The O_i defect in ZnO (N↑ − N↓ equivalent to 1 μB at q = +1 and 0 μB at q = 0) was studied in HISS (remark: this method missed its lab check), where its (+1/0) CTL above the VBM equals 1.04 eV and its (+1/0) CTL below the CBM equals 2.42 eV.

Within rev-vdW-DF2, interstitial nitrogen just below the silicon-terminated (111) surface of NiSi2 (most favorable subsurface site in the 2.58–5.16 Å depth range for the most weakly adsorbed atom at a coverage of 5.9 N atoms per nm² (3 per supercell), the rest left on the surface) (remark: the layer reconstructs the surface, and other reconstructions may be lower; a whole plane shifted sideways, so it may depend on the slab's size) is found to have a Δz of N from the topmost clean-surface atoms (positive outward) of -3.38 angstrom, a shortest N–Si distance of 1.76 angstrom, a shortest N–Ni distance of 1.97 angstrom, a distance from N to its nearest N neighbor in the adlayer of 4.97 angstrom and a QTAIM charge of N of -2.08 e.